Computed values

the reaction cod* → cyclo[CCH2CH2CHCHCH2CH2CH]* + H* on Si-terminated IrSi(011) (axes b < a < c) (cod: 1,5-cyclooctadiene) was studied in RPBE//rev-vdW-DF2, where its activation barrier from the adsorbed reactant equals 1.08 eV and its energy of the transition state relative to the gas-phase reactant equals 1.06 eV. P_{Si}-V_{N} in β-Si3N4 (charge -1, spin 1/2, on the N site with 3 Si at a mean 1.74 Å, about C1 symmetry, nucleus: Si with 3 N at 1.78 to 1.83 Å, 2.82 Å from the atom with the most spin) was studied in PBEsol on HSE06 geometries (remark: this charge is never the stable one), where its net spin on the atom (in its Voronoi cell) equals 0.186 electrons. Within PBE0-D3(BJ)/SMD//B3LYP-D4, the aqueous cleavage of the Si-N bond of Si(NH2)3-N(CH3)SiH3 (a cluster model of SiCN) by HF with H3O⁺ (3 further explicit waters, etchant at 1 mol/L, its parts already together, associative path) (remark: this method missed its lab check) is found to have a Gibbs energy of the reactant complex relative to the separated reactants (25 °C) of -48.6 kJ/mol, a Gibbs energy of the first transition state relative to the separated reactants (Si-F forms, 25 °C) of -20.9 kJ/mol, a Gibbs energy of the first intermediate relative to the separated reactants (adduct, 25 °C) of -102.0 kJ/mol, a Gibbs energy of the second transition state relative to the separated reactants (Si-O forms, 25 °C) of -66.9 kJ/mol, a Gibbs energy of the second intermediate relative to the separated reactants (adduct, 25 °C) of -80.8 kJ/mol and a Gibbs energy of the third transition state relative to the separated reactants (2 H transfers, 25 °C) of -74.3 kJ/mol. the reaction CCH2CH2CO* → CCHCH2CO* + H* on Ru(0001) was studied in RPBE//rev-vdW-DF2, where its activation barrier from the adsorbed reactant equals 0.73 eV.